Calculated properties

1. ordered Ga0.2Al0.8Sb (No. 8), neutral Sb-on-Ga antisite defect (SbGa), supercell size: 50 atoms, reference: pure elements: PBE (remark: doubtful: it includes the strain energy of another functional's geometry) formation enthalpy 1.77 eV